| compound | space group | method | remark | magnetic moment [μB per atom] |
|---|---|---|---|---|
| Cs2PtHg | Fm-3m | GGA-PBE | - | 0.00 |
| Li6GaSi | R3m | r²SCAN | the magnetic order is undecided | 0.05 |